{"compound": "NiBi2SnO6", "space_group": "Cm", "method": "DFT (PBE)", "remark": "not the ground state", "density of states within about 0.2 eV of the Fermi energy [states/eV per atom]": 0.032, "DOS spin polarization near EF [%]": 3.34}
{"compound": "TiNiGe2Si2", "space_group": "C2", "system": "at 10 GPa", "method": "DFT (PBEsol)", "density of states within about 0.2 eV of the Fermi energy [states/eV per atom]": 0.558}